Calculated properties

r²SCAN run on Ca2HfS4 (Cmmm) finished: CBM effective mass = 0.56 m_0
r²SCAN run on Ni4AlGe (Pmc21) finished: ħω_p = 2.83 eV, rms electron group velocity at EF = 3.13 ×10⁵ m/s, ρ0 × λ = 20.9 ×10⁻¹⁶ Ω m², minimum plasma frequency = 2.33 eV, largest principal plasma frequency = 3.59 eV, product of bulk resistivity and mean free path (ρ0λ) along the optimal axis = 13.2 ×10⁻¹⁶ Ω m²
HSE run on Hf3N2 (R3m, #160) finished: calculated band gap = 0.00 eV
r²SCAN run on InRuSc3 (Fmmm, #69) finished: ħω_p = 2.52 eV, rms electron group velocity at EF = 3.06 ×10⁵ m/s, ρ0 × λ = 25.0 ×10⁻¹⁶ Ω m², minimum plasma frequency = 2.34 eV, largest principal plasma frequency = 2.68 eV, product of bulk resistivity and mean free path (ρ0λ) along the optimal axis = 23.5 ×10⁻¹⁶ Ω m²
r²SCAN run on NbW2Mo (Fm-3m) finished: volume per atom = 16.2 Å³ per atom
r²SCAN run on TaBaS3 (Pm-3m, #221) finished: optical dielectric constant (real part, 633 nm) = 5.2, imaginary permittivity ε″ at 633 nm = 1.5
r²SCAN run on PdLiO2 (P-1, #2) finished: me* (DOS) = 4.2 m_0, effective density of states at the conduction band edge at 300 K = 2.1e+20 cm⁻³, splitting between the lowest and second-lowest conduction bands = 0.63 eV, hole eff. mass = 1.6 m_0, valence band DOS mass = 2.2 m_0, effective DOS Nv (T = 300 K) = 8.3e+19 cm⁻³
r²SCAN run on IrRu3Y2Ge4 (P-4m2, #115) finished: 4d-projected local density of states at the Fermi level per eV per yttrium atom = 0.58, 4d-projected local density of states at the Fermi level per eV per ruthenium atom = 0.54, 5d-projected local density of states at the Fermi level per eV per iridium atom = 0.25, 4s-projected local density of states at the Fermi level per eV per germanium atom = 0.027, 4p-projected local density of states at the Fermi level per eV per germanium atom = 0.15
r²SCAN run on CoSrSi2 (Cmcm, #63) finished: ħω_p = 3.76 eV, rms electron group velocity at EF = 4.87 ×10⁵ m/s, ρ0 × λ = 18.0 ×10⁻¹⁶ Ω m², minimum plasma frequency = 2.82 eV, largest principal plasma frequency = 4.66 eV, product of bulk resistivity and mean free path (ρ0λ) along the optimal axis = 12.4 ×10⁻¹⁶ Ω m²
r²SCAN run on Zn8Ag (C2/m, #12) finished: density of electronic states at εF = 0.21 per eV per atom
r²SCAN run on InCu3Pd6 (P2_1/m, #11) finished: volume per atom = 14.4 Å³ per atom
r²SCAN run on IrLa6Ge2 (P-62m, #189) finished: volume-normalized absorption cross section of a small nanosphere in water (400–700 nm) = 16 μm²/μm³, volume-normalized absorption cross section of a small nanosphere in water (700–1350 nm) = 5.9 μm²/μm³
r²SCAN run on Pt7Sb (Fm-3m, #225) finished: R(450 nm) = 56 %, R(550 nm) = 62 %, R(633 nm) = 58 %, R(650 nm) = 59 %
r2SCAN+U run on Np2CaLiO8 (Cm, #8) finished: average net Bader charge per Li atom = 0.93 e, average net Bader charge per Ca atom = 1.64 e, average net Bader charge per Np atom = 2.90 e, average net Bader charge per O atom = -1.04 e
r²SCAN run on La4RhSn (P21/m) finished: density of states at the Fermi energy including spin-orbit interaction = 0.69 per eV per atom
r²SCAN run on Mg2Na2F7 (Fd-3m, #227) finished: ε2^inter(3 eV) = 0.00, ε2^inter(5 eV) = 0.00